Simulation summary

formula	functional	result
Co2Si (101) [Pnma] on AgCuS (110) [Cmcm]	r²SCAN+rVV10	closest atomic contact across the interface 2.21 angstrom; dipole potential step across the interface -0.0808 eV
Nb3Pt (100) [Pm-3n] on CdF2 (110) [Fm-3m], coincidence cell 3	r²SCAN+rVV10	closest atomic contact across the interface 2.07 angstrom; dipole potential step across the interface -0.0437 eV
RbCl (110) [Fm-3m] on IrSb3 (110) [Im-3]	r²SCAN+rVV10	closest atomic contact across the interface 2.55 angstrom
ScSe (100) [Fm-3m] on Cs2S (100) [Pnma]	r²SCAN+rVV10	closest atomic contact across the interface 3.82 angstrom; dipole potential step across the interface 1.05 eV
Fe (110) [Im-3m] on K2Te (110) [Fm-3m]	r²SCAN+rVV10	closest atomic contact across the interface 2.74 angstrom; dipole potential step across the interface 2.77 eV
Pt (110) [Fm-3m] on SiGe (110) [F-43m]	r²SCAN+rVV10	closest atomic contact across the interface 2.29 angstrom; dipole potential step across the interface 0.269 eV
Al (110) [Fm-3m] on NdRhO3 (001) [Pnma]	r²SCAN+rVV10	closest atomic contact across the interface 1.74 angstrom; dipole potential step across the interface -0.169 eV
Pm-3m VTc(111) on Fm-3m CdF2(111)	r²SCAN+rVV10	closest atomic contact across the interface 1.88 angstrom; dipole potential step across the interface -0.415 eV